With RPBE//r2SCAN+rVV10, we obtain for the reaction MoO2Cl* → MoO2* + Cl* (further dissociation; following MoO2Cl2 → MoO2Cl* + Cl*; the grafted Mo is bonded to two O of the surface) on bare anatase TiO2 (101) slab (1.16 nm² surface cell) (remark: not checked against measurements) a forward activation energy of 1.34 eV and a reverse activation energy of 1.02 eV.